Simulation summary

At the r2SCAN meta-GGA level, a complex of substitutional Al on the Si site and substitutional C on the Si site (Al_{Si}–C_{Si}) in β-trisilicon tetranitride (charge -1, atom: N with 1 C at 1.45 Å, 1 Si at 1.73 Å and 1 Al at 1.86 Å, 1.4 Å from the defect) shows a ground-state q_Bader(N) of -1.82 e and a change in N Bader charge relative to the perfect crystal of 0.49 e.